Computed values

* HfN$_{3}$Zr$_{2}$ (C2/m): DFT (LDA) density of states within about 0.4 eV of the Fermi level 0.326 states/eV per atom
* NiSi$_{8}$Ti$_{3}$ (Pm$\bar{3}$m), keeping the Co$_{3}$NiSi$_{8}$ lattice: vdW-DF-C09 density of states within about 0.4 eV of the Fermi level 0.568 states/eV per atom
* GeIrMoSi (Pmm2): DFT (LDA) density of states within about 0.4 eV of the Fermi level 0.546 states/eV per atom
* Cu$_{5}$W (P6$_{3}$22), at a pressure of 12 GPa: WC density of states within about 0.4 eV of the Fermi level 0.614 states/eV per atom
* S$_{2}$Se$_{2}$TaW (P3m1): PBE+D3(BJ) density of states within about 0.4 eV of the Fermi level 0.343 states/eV per atom
* Ge6SiC5 (Cm), at 4 GPa: DFT-PBEsol density of states within about 0.4 eV of the Fermi level 0.199 states/eV per atom
* MoN$_{2}$Ti (P$\bar{6}$m2), P$\bar{6}$m2 site ordering, fraction of unlike pairs = 12%: DFT-PBEsol density of states within about 0.4 eV of the Fermi level 0.437 states/eV per atom
* P$_{2}$W (Pa$\bar{3}$): DFT (r2SCAN) density of states within about 0.4 eV of the Fermi level 1.230 states/eV per atom, energy relative to the C2/m structure 761.4 meV/atom
* AlMo$_{2}$N$_{6}$Zr$_{3}$ (P3m1), uniaxial [0001] strain of +3%: r2SCAN+SOC density of states within about 0.4 eV of the Fermi level 0.328 states/eV per atom
* W2Ni2CS (Pmn21): DFT-PBE density of states within about 0.4 eV of the Fermi level 0.551 states/eV per atom
* NbO$_{4}$W (P2$_{1}$/c), +3% shear deformation between [010] and [001]: DFT-PBE density of states within about 0.4 eV of the Fermi level 0.934 states/eV per atom, energy relative to the unstrained cell 1.424 meV/atom, shear stress 1.492 GPa
* COZr$_{2}$ (R$\bar{3}$m): DFT (r2SCAN) density of states within about 0.4 eV of the Fermi level 0.300 states/eV per atom
* Te$_{2}$Zr (P6$_{3}$/mmc): DFT (LDA) density of states within about 0.4 eV of the Fermi level 0.489 states/eV per atom, energy relative to the Cmce structure 105.6 meV/atom
* HfZr5N6 (C2/m): DFT (r2SCAN) density of states within about 0.4 eV of the Fermi level 0.295 states/eV per atom
* Hf$_{3}$NbS$_{8}$ (P2/m): PBE+D3(BJ) density of states within about 0.4 eV of the Fermi level 0.240 states/eV per atom
* Ca$_{2}$FeO$_{6}$Sb (P2$_{1}$/m): DFT-PBE (remark: not the ground state; doubtful) density of states within about 0.4 eV of the Fermi level 0.190 states/eV per atom, spin polarisation near the Fermi level -46.10 %